## Li<sub>3</sub>SbS<sub>4</sub> (Pmn2<sub>1</sub>)
an optimally tuned hybrid (PBE-based, with a spin-orbit correction) results
computed excess of the least direct gap over the band gap, by the optimally tuned hybrid: 0.06 eV

## GaZn<sub>2</sub>AgS<sub>4</sub> (I-42m)
an optimally tuned hybrid (PBE-based, with a spin-orbit correction) results
computed excess of the least direct gap over the band gap, by the optimally tuned hybrid: 0.00 eV

## CF-type Al<sub>2</sub>CaO<sub>4</sub>
an optimally tuned hybrid (PBE-based) results
computed excess of the least direct gap over the band gap, by the optimally tuned hybrid: 0.00 eV
tuned share of exact exchange at short range: 32.6 %
spread of the Wannier function that it's tuned on: 0.97 Å²

## AlAsSe<sub>3</sub> (Cmc2<sub>1</sub>)
an optimally tuned hybrid (PBE-based, with a spin-orbit correction) results
computed excess of the least direct gap over the band gap, by the optimally tuned hybrid: 0.30 eV